First-principles data

compound	symmetry	theory	result	experiment
Ni15PdSb4	P4/mmm	DFT-r2SCAN	first-neighbor distance r(Ni–Ni) 2.55 angstrom; minimum nickel–palladium bond distance d_min 2.55 angstrom; minimum nickel–antimony bond distance d_min 2.56 angstrom	-
SnAg2Rb2Te4	Fmm2, #42	r2SCAN+rVV10	average electron effective mass 0.41 mₑ	-
TlClO4	Pnma	DFT-r2SCAN	energy separation ΔE to the next valence band 0.02 eV	-
NpCa2O4	Pbam, #55	DFT-r2SCAN	formation enthalpy -3.39 eV atom⁻¹	-
CrF3 (chromium(III) fluoride)	R-3c, #167	r2SCAN+U	Néel point 23 K; magnetic ordering temperature in the mean-field approximation 31 K; Weiss temperature -24 K; bandwidth of spin-wave excitations 5.7 meV; highest magnon speed 1.8 km s⁻¹	Néel temperature 69.8 K (VF3 type, canted antiferromagnet), Curie-Weiss temperature -124 K
WTi	Pmmn, #59	DFT-r2SCAN	interband ε2 at 3 eV 19; interband ε2 at 5 eV 17	-
Pd3MnTi4	P4/mmm, #123	DFT-r2SCAN	density of states at the Fermi level 0.73 per eV per atom	-
BiNiZr2	P2_1/m, #11	DFT-r2SCAN	Ni spin moment magnitude (with SOC) 0.31 μ_B	-